Calculated properties

Q: What does r²SCAN+rVV10 give for Cl$_{6}$KReTl (No. 163)?
A: The energy separation to the next valence band of the same spin is 0.01 eV.

Q: What does r²SCAN give for Cs2NaCuF6 (Fm-3m)?
A: The energy separation to the next valence band of the same spin is 0.00 eV.

Task: estimate the r²SCAN+U+rVV10 result for Br$_{6}$CdMnTl$_{2}$ (No. 148).
Answer: energy separation to the next valence band of the same spin 0.22 eV

Q: What does r²SCAN+U give for CoO$_{6}$Sr$_{2}$Te (No. 2)?
A: The energy separation to the next valence band of the same spin is 0.04 eV.

Q: What does r²SCAN+U give for MnO$_{4}$PRb (No. 4)?
A: The energy separation to the next valence band of the same spin is 0.38 eV.

Q: What does r²SCAN give for SrAgGe2O6 (C2/c)?
A: The energy separation to the next valence band of the same spin is 0.00 eV.

Task: estimate the r²SCAN+rVV10 result for Li$_{8}$NpTe$_{6}$ (No. 148).
Answer: energy separation to the next valence band of the same spin 0.00 eV

Q: What does r²SCAN+rVV10 give for FrS$_{3}$V (No. 2)?
A: The energy separation to the next valence band of the same spin is 0.25 eV.

Q: What does r²SCAN+U+rVV10 give for RbTlWCl6 (P-31c)?
A: The energy separation to the next valence band of the same spin is 0.06 eV.

Task: estimate the r²SCAN+rVV10 result for CrSe$_{4}$Tl$_{2}$Zn$_{2}$ (No. 12).
Answer: energy separation to the next valence band of the same spin 0.23 eV

Task: estimate the r²SCAN+U result for Br$_{6}$CeNa$_{3}$ (No. 146).
Answer: energy separation to the next valence band of the same spin 1.43 eV and energy spacing ΔE between the α- and β-spin valence-band tops 1.42 eV

Q: What does r²SCAN+U give for iron(III) arsenate (FeAsO$_{4}$) (No. 152)?
A: The energy separation to the next valence band of the same spin is 0.01 eV.

Q: What does r²SCAN+rVV10 give for CeCsNiS$_{3}$ (No. 63)?
A: The energy separation to the next valence band of the same spin is 0.00 eV.

Q: What does r²SCAN give for Ba2PuTaO6 (Fm-3m)?
A: The energy separation to the next valence band of the same spin is 0.01 eV.

Task: estimate the r²SCAN+rVV10 result for C$_{10}$H$_{12}$CoN$_{6}$O$_{6}$ (No. 15).
Answer: energy separation to the next valence band of the same spin 0.00 eV and energy spacing ΔE between the α- and β-spin valence-band tops 0.20 eV

Task: estimate the r²SCAN+U result for FeMg$_{30}$O$_{32}$V (No. 123).
Answer: energy separation to the next valence band of the same spin 0.01 eV and energy spacing ΔE between the α- and β-spin valence-band tops 1.06 eV

Q: What does r²SCAN+U give for LiMnGe2O6 (C2/c)?
A: The energy separation to the next valence band of the same spin is 0.75 eV.

Task: estimate the r²SCAN result for CrCuS$_{4}$Zr (No. 10).
Answer: energy separation to the next valence band of the same spin 0.01 eV

Task: estimate the r²SCAN result for KLi$_{2}$O$_{7}$Pu$_{2}$ (No. 12).
Answer: energy separation to the next valence band of the same spin 0.01 eV

Q: What does r²SCAN give for Sc$_{2}$Se$_{4}$Ti (No. 12)?
A: The energy separation to the next valence band of the same spin is 0.18 eV.

Task: estimate the r²SCAN result for CsO$_{4}$PtRb$_{2}$ (No. 71).
Answer: energy separation to the next valence band of the same spin 0.01 eV

Task: estimate the r²SCAN+U result for KFeAsF6 (C2).
Answer: energy separation to the next valence band of the same spin 1.68 eV and energy spacing ΔE between the α- and β-spin valence-band tops 1.32 eV

Task: estimate the r²SCAN result for IrLi$_{2}$O$_{6}$Pb (No. 146).
Answer: energy separation to the next valence band of the same spin 0.11 eV

Task: estimate the r²SCAN+U result for F$_{5}$NiZn (No. 14).
Answer: energy separation to the next valence band of the same spin 0.00 eV

Q: What does r²SCAN+rVV10 give for Bi$_{2}$CeRb$_{3}$Se$_{6}$ (No. 12)?
A: The energy separation to the next valence band of the same spin is 1.40 eV and the energy spacing ΔE between the α- and β-spin valence-band tops is 1.40 eV.

Q: What does r²SCAN+U give for AlF$_{6}$FeIn (No. 5)?
A: The energy separation to the next valence band of the same spin is 0.83 eV and the energy spacing ΔE between the α- and β-spin valence-band tops is 0.73 eV.

Task: estimate the r²SCAN result for AmO$_{8}$RbW$_{2}$ (No. 15).
Answer: energy separation to the next valence band of the same spin 0.04 eV

Q: What does r²SCAN give for AgCuF$_{3}$ (No. 14)?
A: The energy separation to the next valence band of the same spin is 0.00 eV.

Task: estimate the r²SCAN+U result for NiO$_{6}$Sr$_{2}$Te (No. 14).
Answer: energy separation to the next valence band of the same spin 0.00 eV

Q: What does r²SCAN give for Ag$_{2}$NiS$_{4}$V (No. 111)?
A: The energy separation to the next valence band of the same spin is 0.17 eV.

Task: estimate the r²SCAN+U result for BiNiSbO6 (P42nm).
Answer: energy separation to the next valence band of the same spin 0.00 eV

Task: estimate the r²SCAN+U result for Li$_{6}$NiO$_{4}$ (No. 59).
Answer: energy separation to the next valence band of the same spin 0.00 eV